Simulation summary

We ran DFT (r2SCAN) on trigonal TiCo2ZnGe2 (space group P-3m1) and found that its resistivity at 300 K is 34.2 μΩ cm.
When trigonal B3N2As (space group P3m1) (at a pressure of 4 GPa) is calculated with DFT (r2SCAN), the resistivity at 300 K is 23.9 μΩ cm.
When ScNi2Si2 (space group I4/mmm) is calculated with DFT-PBEsol, the resistivity at 300 K is 15.4 μΩ cm.
We ran DFT-PBEsol on cubic MgTiCuPt (space group F-43m) and found that its resistivity at 300 K is 42.4 μΩ cm.
We ran DFT (r2SCAN) on cubic TaNiCuZn (space group F-43m) and found that its resistivity at 300 K is 32.7 μΩ cm.
When tetragonal TiNi5Sb (space group P4/mmm) (lattice fixed to that of TiPd5Sb) is calculated with DFT-PBEsol, the resistivity at 300 K is 85.4 μΩ cm.
We ran DFT (r2SCAN) on hexagonal NbNiCuAl (space group P63mc) and found that its resistivity at 300 K is 75.5 μΩ cm.
We ran DFT-PBEsol on trigonal SrLaAg2P2 (space group P-3m1) and found that its resistivity at 300 K is 58.2 μΩ cm.
When tetragonal Ti4WIr3 (space group I4/mmm) is calculated with DFT-PBEsol, the resistivity at 300 K is 27.8 μΩ cm.
When Sc3Cu4Si2 (space group P-62m) (on the lattice of Sc3Zn4Si2) is calculated with DFT (r2SCAN), the resistivity at 300 K is 27.4 μΩ cm.
When hexagonal TiIrGe (space group P63/mmc) is calculated with DFT-PBEsol, the resistivity at 300 K is 19.3 μΩ cm.
We ran DFT (r2SCAN) on tetragonal Hf2TaNbGe2 (space group P-4m2) and found that its resistivity at 300 K is 17.1 μΩ cm.
We ran DFT-PBEsol on TaCuAl (space group Imma) and found that its resistivity at 300 K is 23.8 μΩ cm.
When TaTi2C2N (space group P3m1) is calculated with DFT (r2SCAN), the resistivity at 300 K is 26.2 μΩ cm.
We ran DFT (r2SCAN) on hexagonal Ru3Ir (space group P-6m2) and found that its resistivity at 300 K is 8.0 μΩ cm.
We ran DFT-PBEsol on monoclinic Au2Ag2In (space group C2/m) and found that its resistivity at 300 K is 5.8 μΩ cm.